First-principles data

- aqueous [MgCl(OH)(H2O)4], octahedral, singlet: ωB97M-V/SMD//B3LYP-D4 with no outer waters energy of the highest occupied molecular orbital -9.750 eV, LUMO energy level (E_LUMO, potentially a diffuse state) 0.519 eV, implicit solvation energy -167.3 kJ/mol, molecular dipole moment 6.43 D
- [MoO(OH)2(H2O)3]+ (solvent: water), distorted octahedral geometry, doublet spin state: ωB97M-V/SMD//B3LYP-D4 with no outer waters energy of the highest occupied molecular orbital -9.475 eV, LUMO energy level (E_LUMO, potentially a diffuse state) -0.379 eV, implicit solvation energy -407.6 kJ/mol, magnitude of the dipole moment with the center of mass as origin 12.99 D
- [NbF7]²⁻(aq), capped trigonal prismatic, singlet: ωB97M-V/SMD//B3LYP-D4 with no outer waters energy of the highest occupied molecular orbital -11.615 eV, LUMO energy level (E_LUMO, potentially a diffuse state) 0.730 eV, implicit solvation energy -820.1 kJ/mol, magnitude of the dipole moment with the center of mass as origin 1.30 D
- aqueous [Ga(NH3)3(OH)(H2O)2]²⁺, octahedral, singlet: ωB97M-V/SMD//B3LYP-D4 with no outer waters energy of the highest occupied molecular orbital -10.765 eV, LUMO energy level (E_LUMO, potentially a diffuse state) 0.304 eV, implicit solvation energy -924.0 kJ/mol, magnitude of the dipole moment with the center of mass as origin 7.93 D
- aqueous [SiO(C2H2O3)(OH)2]²⁻, tetrahedral, singlet, ligand bound by 1 alcohol O; ligand, in any protonation state: glycolate: ωB97M-V/SMD//B3LYP-D4 with no outer waters energy of the highest occupied molecular orbital -9.274 eV, LUMO energy level (E_LUMO, potentially a diffuse state) 0.927 eV, implicit solvation energy -855.0 kJ/mol, magnitude of the dipole moment with the center of mass as origin 6.18 D
- [NiF2(H2O)4]+ (solvent: water), octahedral, one unpaired electron: ωB97M-V/SMD//B3LYP-D4 with no outer waters energy of the highest occupied molecular orbital -11.720 eV, LUMO energy level (E_LUMO, potentially a diffuse state) -2.861 eV, implicit solvation energy -343.0 kJ/mol, magnitude of the dipole moment with the center of mass as origin 4.23 D
- [RuO2F2(OH)]− in water, trigonal bipyramidal, triplet: ωB97M-V/SMD//B3LYP-D4 with no outer waters energy of the highest occupied molecular orbital -9.936 eV, LUMO energy level (E_LUMO, potentially a diffuse state) -1.713 eV, implicit solvation energy -240.1 kJ/mol, magnitude of the dipole moment with the center of mass as origin 2.89 D
- [SbCl3(OH)]− in water, singlet, see-saw structure: ωB97M-V/SMD//B3LYP-D4 with no outer waters energy of the highest occupied molecular orbital -8.949 eV, LUMO energy level (E_LUMO, potentially a diffuse state) 0.480 eV, implicit solvation energy -210.3 kJ/mol, magnitude of the dipole moment with the center of mass as origin 3.87 D
- aqueous [Si(C2O4)(OH)4]²⁻, octahedral, singlet, ligand bound by 2 carboxyl O; ligand, in any protonation state: oxalate: ωB97M-V/SMD//B3LYP-D4 with no outer waters energy of the highest occupied molecular orbital -9.755 eV, LUMO energy level (E_LUMO, potentially a diffuse state) 0.933 eV, implicit solvation energy -828.7 kJ/mol, magnitude of the dipole moment with the center of mass as origin 5.94 D
- aqueous [Hf(C2H3O2)(OH)3(H2O)2] complex, distorted octahedral, singlet, ligand bound by 1 carboxyl O; ligand, in any protonation state: acetate: ωB97M-V/SMD//B3LYP-D4 with no outer waters energy of the highest occupied molecular orbital -10.519 eV, LUMO energy level (E_LUMO, potentially a diffuse state) 0.649 eV, implicit solvation energy -161.6 kJ/mol, molecular dipole moment 10.49 D
- [Co(NH3)2(H2O)4]³⁺ complex in water, singlet octahedral complex: ωB97M-V/SMD//B3LYP-D4 with no outer waters energy of the highest occupied molecular orbital -12.877 eV, LUMO energy level (E_LUMO, potentially a diffuse state) -1.021 eV, implicit solvation energy -1977.1 kJ/mol, magnitude of the dipole moment with the center of mass as origin 3.41 D
- [Co(NH3)2(OH)(H2O)3]+ (solvent: water), six-coordinate octahedral, total spin 3/2: ωB97M-V/SMD//B3LYP-D4 with no outer waters energy of the highest occupied molecular orbital -9.208 eV, LUMO energy level (E_LUMO, potentially a diffuse state) 0.562 eV, implicit solvation energy -335.5 kJ/mol, magnitude of the dipole moment with the center of mass as origin 8.82 D
- aqueous [Zr(C2H3O2)(OH)3(H2O)2], distorted octahedral, singlet, ligand bound by 1 carboxyl O; ligand, in any protonation state: acetate: ωB97M-V/SMD//B3LYP-D4 with no outer waters energy of the highest occupied molecular orbital -10.503 eV, LUMO energy level (E_LUMO, potentially a diffuse state) 0.612 eV, implicit solvation energy -156.1 kJ/mol, molecular dipole moment 9.89 D
- aqueous [LaF(H2O)8]²⁺ ion, capped square antiprismatic, singlet: ωB97M-V/SMD//B3LYP-D4 with no outer waters energy of the highest occupied molecular orbital -11.716 eV, LUMO energy level (E_LUMO, potentially a diffuse state) 0.264 eV, implicit solvation energy -949.2 kJ/mol, magnitude of the dipole moment with the center of mass as origin 6.97 D
- aqueous [Zn(CN)(H2O)5]⁺, octahedral, singlet, ligand bound by 1 C; ligand, in any protonation state: cyanide: ωB97M-V/SMD//B3LYP-D4 with no outer waters energy of the highest occupied molecular orbital -11.044 eV, LUMO energy level (E_LUMO, potentially a diffuse state) 0.499 eV, implicit solvation energy -369.6 kJ/mol, magnitude of the dipole moment with the center of mass as origin 12.19 D
- aqueous [Au(SO3)2]³⁻, linear, singlet, ligand bound by 2 S; ligand, in any protonation state: sulfite: ωB97M-V/SMD//B3LYP-D4 with no outer waters energy of the highest occupied molecular orbital -8.143 eV, LUMO energy level (E_LUMO, potentially a diffuse state) 0.995 eV, implicit solvation energy -1638.0 kJ/mol, magnitude of the dipole moment with the center of mass as origin 0.11 D
- aqueous [Pd(C3H4N2)(H2O)3]²⁺ ion, square planar, singlet, ligand bound by 1 ring N, protonated at ring N; ligand, in any protonation state: pyrazole: ωB97M-V/SMD//B3LYP-D4 with no outer waters energy of the highest occupied molecular orbital -10.023 eV, LUMO energy level (E_LUMO, potentially a diffuse state) -0.855 eV, implicit solvation energy -878.7 kJ/mol, magnitude of the dipole moment with the center of mass as origin 8.73 D
- aqueous [Fe(C2H4O7P2)(H2O)4]²⁻, octahedral, quintet, ligand bound by 2 phosphoryl O, protonated at alcohol O; ligand, in any protonation state: 1-hydroxyethane-1,1-diphosphonate: ωB97M-V/SMD//B3LYP-D4 with no outer waters energy of the highest occupied molecular orbital -7.859 eV, LUMO energy level (E_LUMO, potentially a diffuse state) 0.668 eV, implicit solvation energy -1065.2 kJ/mol, magnitude of the dipole moment with the center of mass as origin 29.11 D
- [Cu(CH3O3S)(H2O)5]+ (solvent: water), octahedral, doublet, ligand bound by 1 sulfuryl O; ligand, in any protonation state: methanesulfonate: ωB97M-V/SMD//B3LYP-D4 with no outer waters energy of the highest occupied molecular orbital -10.704 eV, LUMO energy level (E_LUMO, potentially a diffuse state) -1.060 eV, implicit solvation energy -370.8 kJ/mol, magnitude of the dipole moment with the center of mass as origin 15.99 D
- [MnF(OH)(H2O)4]+ (solvent: water), octahedral coordination, spin multiplicity 5: ωB97M-V/SMD//B3LYP-D4 with no outer waters energy of the highest occupied molecular orbital -10.795 eV, LUMO energy level (E_LUMO, potentially a diffuse state) -0.901 eV, implicit solvation energy -338.4 kJ/mol, magnitude of the dipole moment with the center of mass as origin 4.56 D
- aqueous [TiO(H2PO4)2(H2O)3] complex, distorted octahedral, singlet, ligand bound by 2 phosphoryl O, protonated at phosphoryl O ×4; ligand, in any protonation state: phosphate: ωB97M-V/SMD//B3LYP-D4 with no outer waters energy of the highest occupied molecular orbital -10.967 eV, LUMO energy level (E_LUMO, potentially a diffuse state) 0.437 eV, implicit solvation energy -209.5 kJ/mol, molecular dipole moment 12.15 D
- aqueous [Cu(CH3O3S)(H2O)3] complex, roughly tetrahedral, singlet, ligand bound by 1 sulfuryl O; ligand, in any protonation state: methanesulfonate: ωB97M-V/SMD//B3LYP-D4 with no outer waters energy of the highest occupied molecular orbital -8.464 eV, LUMO energy level (E_LUMO, potentially a diffuse state) 0.534 eV, implicit solvation energy -113.7 kJ/mol, molecular dipole moment 7.16 D
- [TeO2F2(OH)2]²⁻(aq), singlet octahedral complex: ωB97M-V/SMD//B3LYP-D4 with no outer waters energy of the highest occupied molecular orbital -10.038 eV, LUMO energy level (E_LUMO, potentially a diffuse state) 0.218 eV, implicit solvation energy -919.2 kJ/mol, magnitude of the dipole moment with the center of mass as origin 5.33 D
- [SbCl3(OH)2]²⁻(aq), distorted tetragonal pyramidal, singlet: ωB97M-V/SMD//B3LYP-D4 with no outer waters energy of the highest occupied molecular orbital -8.367 eV, LUMO energy level (E_LUMO, potentially a diffuse state) 0.846 eV, implicit solvation energy -720.2 kJ/mol, magnitude of the dipole moment with the center of mass as origin 5.85 D